According to r2SCAN on HSE06 geometries, the (V_Ge + V_O) complex in α-quartz GeO2 (charge +1, spin 1/2, about C1 symmetry, nucleus: Ge with 4 O at 1.70 to 1.92 Å, part of the defect, 4.25 Å from the atom with the most spin) has a CQ(⁷³Ge) of -63.5 MHz and a spin-up minus spin-down electron count in the atom's Voronoi cell of 0.000 electrons.